DFT results

crystal, system, method, remark, "O 1s binding energy shift in the initial-state approximation, relative to the O mean in the pristine film [eV]", "O 1s binding energy shift in the initial-state approximation, relative to the same atom without the defect [eV]"
"indium gallium oxide (amorphous, 1 In per 2 Ga)", "O atom (bonded to 1 In and 2 Ga; 3.89 Å from the defect) at interstitial H (charge -1; as a hydroxyl; nearest metals Ga at 2.5 Å, Ga at 2.6 Å, In at 2.8 Å, In at 3.0 Å and In at 3.1 Å)", r2SCAN, "not checked against measurements; a learned potential made the glass; metals trap two of the electrons, and in HSE06 such forms are almost never as stable as charge +1; includes a lasting rearrangement of the glass; without the cell's charged background, about 0.2 eV higher per unit of positive charge; with the core hole its sign may differ", -0.21, 0.13